{"compound": "Lu12AsPS8", "space_group": "Amm2", "method": "r²SCAN+rVV10", "remark": "doubtful: the cell and its end members may not have kept one structure", "alloy formation enthalpy from the Cmcm parent compounds Lu6AsS4 and Lu6PS4 [meV atom⁻¹]": 0.227}